With HSE06, we obtain for Fe₄LaCaSi₄ (P4/mmm, no. 123) an E_f of -0.02 eV atom⁻¹. With EAM (force field), we obtain for NiCoFe₂ (P4/mmm, no. 123) (-3% biaxial strain in the (110) plane) (remark: doubtful: it relaxed to a cell whose proportions differ from the given one's by over 8%) an E_strain of 22.31 meV per atom and a mean in-plane stress σ_∥ (positive = tensile) of -11.18 GPa.